Task: estimate the BLYP result for wurtzite AlP (P63mc) (+1% uniaxial strain along [1-100]) (remark: without LO-TO splitting).
Answer: highest Γ-point phonon frequency 410 cm-1

Task: estimate the PET-OMat-S (machine-learned potential) result for PtNiCo2 (P4mm) (remark: without LO-TO splitting).
Answer: highest Γ-point phonon frequency 246 cm-1

Task: estimate the DFT-PBEsol result for the magnesium zinc oxide Mg2ZnO3 (Pmmm, #47) (under 1.5 GPa pressure) (remark: without LO-TO splitting).
Answer: highest Γ-point phonon frequency 611 cm-1

Task: estimate the DFT-PBEsol result for Al3P2As (P3m1, #156) ((0001) plane strained biaxially by -3.6%) (remark: without LO-TO splitting).
Answer: highest Γ-point phonon frequency 453 cm-1

Task: estimate the EAM (force field) result for the Zr-Mo-Co compound ZrMoCo6 (Pmm2, #25) (remark: without LO-TO splitting).
Answer: highest Γ-point phonon frequency 306 cm-1

Task: estimate the PBEsol+D3(BJ)-ATM+SOC result for a two-dimensional crystal of ordered InSe0.5S0.5 (remark: without LO-TO splitting).
Answer: highest Γ-point phonon frequency 281 cm-1

Task: estimate the DFT-PBEsol result for a sheet of HfS3 (remark: without LO-TO splitting).
Answer: highest Γ-point phonon frequency 505 cm-1

Task: estimate the MACE-MPA-0 (machine-learned potential) result for VFe3N (P4/mmm) (remark: without LO-TO splitting).
Answer: highest Γ-point phonon frequency 557 cm-1

Q: What does MACE-MPA-0 (machine-learned potential) give for SrGa2TiO6 (P4/mmm) (remark: without LO-TO splitting)?
A: The highest Γ-point phonon frequency is 767 cm-1.

Task: estimate the DFT-PBEsol result for Hf3ZrO8 (Amm2) (remark: without LO-TO splitting).
Answer: highest Γ-point phonon frequency 680 cm-1

Q: What does PET-OMAD-S+D3(BJ) (machine-learned potential) give for α-cesium lead triiodide (Pm-3m, #221) (under 4 GPa pressure) (remark: without LO-TO splitting)?
A: The highest Γ-point phonon frequency is 160 cm-1.

Q: What does DFT-r2SCAN give for a sheet of InSbSeTe2 (remark: without LO-TO splitting)?
A: The highest Γ-point phonon frequency is 182 cm-1.